DFT results

Formula & Symmetry & System & measured & Theory & Result \\
\hline
ordered CuS$_{0.5}$Se$_{0.5}$ & P4mm, no. 99 & - & - & rev-vdW-DF2 & stiffness matrix element C13 21.84 GPa; stiffness matrix element C33 47.71 GPa; stiffness matrix element C44 5.39 GPa; Poisson's ratio (Voigt–Reuss–Hill average) 0.342 \\
WMoS4 & - & sheet, +1.5% uniaxial strain along a shortest lattice vector, other dimensions held & - & GGA-PBEsol & electron effective mass m* 0.39 m₀ \\
Fe$_{2}$O$_{5}$Sr$_{2}$ & P4/mmm, no. 123 & no spin & - & GGA-PBEsol & density of electronic states g(E) within roughly 0.2 eV on either side of the Fermi level 1.489 states/eV per atom \\
TiSi & Cmmm & +0.5% uniaxial strain along [001] & - & PET-OMat-S (machine-learned potential) & wavenumber of the lowest-lying optical phonon at the Brillouin zone centre (negative if imaginary) 142.0 1/cm \\
2H-SiC & P63mc & started as wurtzite & SiC (β, cubic, F-43m): formation enthalpy -65.3 kJ/mol (298 K) & r²SCAN & heat of formation -0.36 eV/atom \\
C$_{4}$VZr$_{3}$ & Pm$\bar{3}$m, no. 221 & - & - & PET-OMat-S (machine-learned potential) & wavenumber of the lowest-lying optical phonon at the Brillouin zone centre (negative if imaginary) -56.73 1/cm \\
ordered Si$_{0.5}$Ge$_{0.5}$ & C2/c, no. 15 & - & - & GGA-PBE & harmonic mean of the directional hole effective masses 0.138 m₀ \\
LaNi$_{3}$Pb$_{2}$ & P6/mmm, no. 191 & at 3 GPa & - & SevenNet-l3i5 (machine-learned potential) & mean atomic volume 19.1 A^3/atom \\